Calculated properties

r2SCAN+rVV10 run on SbAsTe3 (R3m, #160) finished: B0 = 32 GPa
r2SCAN run on magnesium gallium oxide (P4122, #91) finished: B0 = 198 GPa [measured: MgGa2O4 (spinel, Fd-3m): bulk modulus 192 GPa (derived from measured elastic constants)]
r2SCAN run on RbSiAsTe (P63mc, #186) finished: B0 = 23 GPa
r2SCAN+rVV10 run on GaAlGe4As2 (R3m) finished: B0 = 74 GPa
PBEsol run on RaThHg2Tl2 (P-6m2) finished: B0 = 44 GPa
r2SCAN run on LiCa4Ni3H12 (Im-3m, #229) finished: B0 = 82 GPa
r2SCAN run on Ra2TiO4 (P21/c) finished: B0 = 62 GPa
r2SCAN+rVV10 run on ScHfTiB6 (P-6m2, #187) finished: B0 = 238 GPa
r2SCAN run on CrB-type HfAl (Cmcm, #63) finished: B0 = 124 GPa
r2SCAN run on Hf3CS2 (P63/mmc, #194) finished: B0 = 175 GPa
r2SCAN run on BaN2 (Pbcn) finished: B0 = 53 GPa
r2SCAN+rVV10 run on KBaHfWO6 (F-43m, #216) finished: B0 = 195 GPa